DFT results

compound, symmetry, case, theory, remark, result
ZnMgSeS, #156, v_Mg, HSE06 hybrid DFT, -, (2−/1−) double acceptor level above the valence band 1.55 eV; (2−/1−) double acceptor level below the conduction band 1.31 eV
AgZnPS4, Pna21, Zn on Ag's site, HSE06 hybrid DFT, -, (1−/1+) transition level above the valence band 2.53 eV; (1−/1+) transition level below the conduction band 0.86 eV; (3−/1−) transition level above the valence band 3.32 eV; (3−/1−) transition level below the conduction band 0.07 eV
α-Al₂O₃, -, Zn_Al–v_O pair, r2SCAN meta-GGA, at or just beyond a band edge in HSE06, (2−/1−) double acceptor level above the valence band 7.37 eV
Hf₂TeS₆, #12, "P_S, Wyckoff position 4i (0.49, 0, 0.74)", r2SCAN+rVV10 with HSE06 band edges, further charges may be stable, (1−/3+) transition level above the valence band 0.68 eV; (1−/3+) transition level below the conduction band 1.07 eV